DFT results

* TiN (space group Fm-3m), dissolved Hf, rich limits set by the pure elements or spontaneous vacancies, ignoring other compounds: optB86b-vdW on r²SCAN geometries (remark: the same calculation in r2SCAN missed its lab check) activation energy for Ti-vacancy-mediated diffusion at equilibrium under Ti-rich conditions, referenced to the most stable site 7.02 eV, equilibrium activation energy Q for diffusion via Ti vacancies in the N-rich limit, measured from its lowest-energy site 4.50 eV
* titanium diboride (TiB2) (space group #191), Mg dissolved, chemical potentials bounded by the elemental phases or spontaneous vacancy formation, competing compounds not considered: r2SCAN (remark: this method missed its lab check; may not be converged with the cell's size; this route is in doubt) activation energy for Ti-vacancy-mediated diffusion at equilibrium under Ti-rich conditions, referenced to the most stable site 11.11 eV, equilibrium activation energy Q for diffusion via Ti vacancies in the B-rich limit, measured from its lowest-energy site 7.75 eV